Computed values

an O vacancy in amorphous Al-Sn-Zn oxide (Al:Sn:Zn = 1:2:4) (mean over sites, Fermi level at the conduction band minimum, against ½O2) was studied in DD-PBE0 (remark: a learned potential made the glass; not checked against measurements), where its formation energy (charge +2) equals 4.79 eV and its formation energy (charge 0) equals 3.34 eV.
Ni(CH3N(CH3)CH2C(CH3)O)(dmap) adsorbed on Al-terminated NiAl(100) (dmap: 1-dimethylamino-2-propoxide) was studied in RPBE//rev-vdW-DF2 (remark: the same calculation in rev-vdW-DF2 missed its lab check; close to its periodic image, so may depend on the cell's size), where its formation energy (against Ni(s), CH4(g), H2O(g), NH3(g) and H2(g)) equals 9.67 eV.
the CCH₂CHCCCHCHC adsorbate on Ir(100) was studied in optB88-vdW//rev-vdW-DF2 (remark: the same calculation in rev-vdW-DF2 missed its lab check), where its formation energy (against CH4(g) and H2(g)) equals 6.88 eV.
O_i defect in amorphous In-Ga oxide, cation ratio In:Ga = 1:1 (at a site where it rests at charge 0 as a peroxide ion, with O bonded to Ga at 1.94 Å, In at 2.27 Å, and O bonded to Ga at 1.89 Å, Ga at 2.07 Å, Fermi level at the conduction band minimum, against ½O2) was studied in HISS (remark: a learned potential made the glass; not checked against measurements, and a related check on crystals missed; one site in one model), where its formation energy (charge 0) equals 0.72 eV and its formation energy (charge -2) equals -1.39 eV.
interstitial H in amorphous In-Y oxide (In:Y = 5:1) (mean over sites, Fermi level at the conduction band minimum, against ½H2) was studied in DFT (r2SCAN) (remark: a learned potential made the glass; not checked against measurements; some of its traps are shallow in r2SCAN, and may ionise in a larger cell), where its formation energy (charge -1) equals 0.79 eV.
Within rev-vdW-DF2, Al(CH3)2 adsorbed on Al-terminated RuAl(100) precovered with 1.9 tmm per nm² (1.07 nm² cell, tmm: trimethylenemethane) (remark: this method missed its lab check on clean surfaces) is found to have a formation energy (against Al(s), CH4(g) and H2(g)) of 0.75 eV and a change in adsorption energy from the clean surface (positive if weaker) of -0.09 eV.
Within HISS, one excess H₂O, molecular or hydrolysed into two hydroxyls, in a-InGaO (In:Ga = 3:1) (at a site beside a void where it rests at charge 0 as two hydroxyls, with O bonded to In at 2.06 Å, In at 2.16 Å, and O bonded to In at 2.17 Å, In at 2.21 Å, Fermi level at the conduction band minimum, against water vapour) (remark: a learned potential made the glass; not checked against measurements, and a related check on crystals missed; without dispersion; one site in one model; includes a lasting rearrangement of the glass) is found to have a formation energy (charge 0) of -1.16 eV.
SiHCl₂ adsorbed on the C₆H₆-precovered, Si-terminated C54-TiSi₂(111) surface (1.7 C₆H₆/nm²) (1.82 nm² cell) was studied in r²SCAN+rVV10//rev-vdW-DF2 (remark: the same calculation in rev-vdW-DF2 missed its lab check on clean surfaces), where its formation energy (against HCl(g), SiH4(g) and H2(g)) equals -2.52 eV.
Within HISS, a W vacancy (V_W) close to the interface between amorphous HfO₂ and the underlying monolayer WSe₂ (3.2 Å into the monolayer WSe2 from interface 1, at a site bonded to 6 Se, Fermi level at the VBM of monolayer WSe2, against bcc W) (remark: one site in one model; the defect moves or rebonds away from this site; not converged with the cell's size; a hybrid's energy for a metal is a doubtful reference; not checked against measurements) is found to have a formation energy (charge +3) of 4.68 eV.
oxygen interstitial in a-Ga₂O₃ (at a site where it rests at charge 0 as a peroxide ion, with O bonded to Ga at 1.95 Å, Ga at 1.97 Å, and O bonded to Ga at 1.91 Å, Ga at 2.03 Å, Fermi level at the conduction band minimum, against ½O2) was studied in HISS (remark: a learned potential made the glass; not checked against measurements, and a related check on crystals missed; one site in one model; includes a lasting rearrangement of the glass), where its formation energy (charge -2) equals -3.26 eV.
Within HISS, oxygen interstitial close to the amorphous HfO₂/amorphous In₃GaZn₂O₈ interface (4.3 Å into the amorphous In3GaZn2O8 from interface 2, bonded to 1 In + 2 O at charge +2, bonded to 3 In + 1 Zn at charge -2, Fermi level at the VBM of amorphous In3GaZn2O8, against O2 molecules) (remark: one site in one model; not converged with the cell's size; its depth differs with its charge; not checked against measurements) is found to have a formation energy (charge +2) of -1.19 eV.
Within optB88-vdW//rev-vdW-DF2, SiH3 adsorbed on Mo(110) precovered with 6.2 I per nm² (1.12 nm² cell) (remark: the same calculation in rev-vdW-DF2 missed its lab check on clean surfaces; an adsorbed state may be short-lived) is found to have a formation energy (against SiH4(g) and H2(g)) of -0.70 eV and a change in adsorption energy from the clean surface (positive if weaker) of 1.25 eV.
Co(CH₃N(CH₃)CH₂CHN(CH₃)CH₃)(ads) on CoSi₂(110) terminated by a mixed Co/Si layer was studied in optB88-vdW//rev-vdW-DF2 (remark: the same calculation in rev-vdW-DF2 missed its lab check), where its formation energy (against Co(s), CH4(g), NH3(g) and H2(g)) equals 3.56 eV.
Within RPBE//rev-vdW-DF2, adsorbed CHCCHCC on CoAl(110) (mixed Al/Co termination, I precoverage 3.3 nm⁻²) (0.91 nm² cell) (remark: the same calculation in rev-vdW-DF2 missed its lab check on clean surfaces) is found to have a formation energy (against CH4(g) and H2(g)) of 8.60 eV and a change in adsorption energy from the clean surface (positive if weaker) of 1.02 eV.
CH₂OH adsorbed on Rh(111) precovered with 1.3 hfac per nm² (1.57 nm² cell, hfac: hexafluoroacetylacetonate) was studied in optB88-vdW//rev-vdW-DF2 (remark: the same calculation in rev-vdW-DF2 missed its lab check on clean surfaces), where its formation energy (against CH4(g), H2O(g) and H2(g)) equals 0.49 eV.
a single O vacancy in the near-interface region of an amorphous SiO₂/(010)-oriented β-Ga₂O₃ structure (0.9 Å into the β-Ga2O3 from interface 1, at a site bonded to 3 Ga, Fermi level at the VBM of β-Ga2O3, against O2 molecules) was studied in DFT (r2SCAN) (remark: one site in one model; not checked against measurements), where its formation energy (charge +2) equals 0.63 eV, its formation energy (charge +1) equals 2.69 eV and its formation energy (charge 0) equals 4.43 eV.
Si(CH₃)₃ adsorbed on Al/Cu-terminated η2-CuAl(001) (axes b < c < a) was studied in optB88-vdW//rev-vdW-DF2 (remark: the same calculation in rev-vdW-DF2 missed its lab check), where its formation energy (against CH4(g), SiH4(g) and H2(g)) equals 0.04 eV.
adsorbed AlHF on Al-terminated Ni₂Al₃(10-11) was studied in rev-vdW-DF2 (remark: this method missed its lab check), where its formation energy (against Al(s) and HF(g)) equals -2.20 eV.
Within r²SCAN+rVV10//rev-vdW-DF2, cyclo[CH2CHCHCHCHCH] adsorbed on Ru(0001) precovered with 5.9 Cl per nm² (1.02 nm² cell) (remark: the same calculation in rev-vdW-DF2 missed its lab check on clean surfaces) is found to have a formation energy (against CH4(g) and H2(g)) of 6.08 eV and a change in adsorption energy from the clean surface (positive if weaker) of 1.67 eV.
adsorbed CH on the Ni-terminated δ-phase Ni₂Si(100) slab (lattice parameters b < a < c) with a preadsorbed Si coverage of 15.3 nm⁻² (1.05 nm² cell) was studied in r²SCAN+rVV10//rev-vdW-DF2 (remark: the same calculation in rev-vdW-DF2 missed its lab check on clean surfaces), where its formation energy (against CH4(g) and H2(g)) equals 0.63 eV and its change in adsorption energy from the clean surface (positive if weaker) equals -0.98 eV.
CNH2 adsorbed on Mo/Si-terminated tetragonal MoSi2(110) was studied in RPBE//rev-vdW-DF2 (remark: the same calculation in rev-vdW-DF2 missed its lab check), where its formation energy (against CH4(g), NH3(g) and H2(g)) equals 1.65 eV.
Within r²SCAN+rVV10//rev-vdW-DF2, cyclo[C(CH3)CH2CH2CHCH] adsorbed on Si-terminated ZrSi2(021) (axes c < a < b) (remark: the same calculation in rev-vdW-DF2 missed its lab check) is found to have a formation energy (against CH4(g) and H2(g)) of 5.17 eV.
atomic H adsorbed on Al/Sc-terminated Al3Sc(111) precovered with 2.5 Me-amd per nm² (2.03 nm² cell, Me-amd: N,N'-dimethylacetamidinate) was studied in RPBE//rev-vdW-DF2 (remark: the same calculation in rev-vdW-DF2 missed its lab check on clean surfaces), where its formation energy (against H2(g)) equals -0.23 eV.
Within optB86b-vdW on r²SCAN geometries, the neutral point defect V_Ti in TiC (titanium(IV) carbide) (space group Fm-3m) (remark: not checked against measurements; the vacancy reconstructs) is found to have a formation energy (against bulk Ti) of 6.28 eV.
adsorbed SiH₃SiH₂ on NiSi(111) (mixed Ni/Si termination, Cl precoverage 6.9 nm⁻²) (1.16 nm² cell) was studied in RPBE//rev-vdW-DF2 (remark: the same calculation in rev-vdW-DF2 missed its lab check on clean surfaces), where its formation energy (against SiH4(g) and H2(g)) equals 0.44 eV and its change in adsorption energy from the clean surface (positive if weaker) equals 0.82 eV.
Within DFT (r2SCAN), a near-interface V_Si at SiO₂/4H-SiC(1-100) (2.8 Å into the 4H-SiC from interface 1, at a site bonded to 4 C, Fermi level at the VBM of 4H-SiC, against Si) (remark: one site in one model; not checked against measurements) is found to have a formation energy (charge -1) of 8.50 eV, a formation energy (charge -2) of 10.38 eV, a formation energy (charge -3) of 12.91 eV and a formation energy (charge -4) of 16.04 eV.
Within hybrid DFT (HSE06), O-site vacancy in 5:1 In:Ge amorphous oxide (cation atomic ratio) (mean over 10 sites with 4 In around the O site, Fermi level at the conduction band minimum, against ½O2) (remark: a learned potential made the glass; not checked against measurements) is found to have a formation energy (charge +2) of 2.46 eV.
a Si vacancy near the interface of HfO2/SiO2 on Si0.75Ge0.25(001) strained to Si (3.1 Å into the Si0.75Ge0.25 from interface 4, the lower (001) face of Si0.75Ge0.25 against SiO2, at a site bonded to 2 Ge + 2 Si, Fermi level at the VBM of Si0.75Ge0.25, against Si) was studied in HISS (remark: one site in one model; a nearby site is lower; a lower state of another sort isn't counted; not checked against measurements), where its formation energy (charge 0) equals 4.22 eV.
Al(N(CH3)2)(dmap) adsorbed on Al/Cu-terminated θ-CuAl2(101) (dmap: 1-dimethylamino-2-propoxide) was studied in r²SCAN+rVV10//rev-vdW-DF2 (remark: the same calculation in rev-vdW-DF2 missed its lab check), where its formation energy (against Al(s), CH4(g), H2O(g), NH3(g) and H2(g)) equals 3.26 eV.
near-interface O interstitial in Al₂O₃/Si(001) (5.2 Å into the amorphous Al2O3 from interface 2, the lower (001) face of Si against Al2O3, bonded to 2 Al + 1 O at charge 0, bonded to 3 Al at charge -2, Fermi level at the VBM of Si, against O2 molecules) was studied in HISS (remark: one site in one model; its depth differs with its charge; not checked against measurements), where its formation energy (charge -2) equals -1.18 eV.
interstitial H near the interface of HfO2 on Si(001) (0.7 Å into the amorphous HfO2 from interface 1, the upper (001) face of Si against HfO2, bonded to 1 O at charge +1, bonded to 1 Hf + 1 Si at charge -1, Fermi level at the VBM of Si, against H2 molecules) was studied in HISS (remark: one site in one model; its depth differs with its charge; not checked against measurements), where its formation energy (charge +1) equals -1.21 eV.
a Si vacancy near the interface of a ZrO₂/SiO₂ stack on Si(001) (1.7 Å into the Si from interface 1, the upper (001) face of Si against SiO2, at a site bonded to 4 Si, Fermi level at the VBM of Si, against Si) was studied in hybrid DFT (HSE06) (remark: one site in one model; a nearby site is lower; a lower state of another sort isn't counted; the defect moves or rebonds away from this site; includes a wider rearrangement of the stack; not checked against measurements), where its formation energy (charge +1) equals 3.14 eV.